Calculated properties

With r²SCAN+rVV10, we obtain for KZnAs (P6<sub>3</sub>/mmc) a magnetic moment per atom of 0.00 μB per atom.
Calculations on Mn<sub>3</sub>Si (I4mm) with DFT (r2SCAN) yield a magnetic moment per atom of 0.00 μB per atom.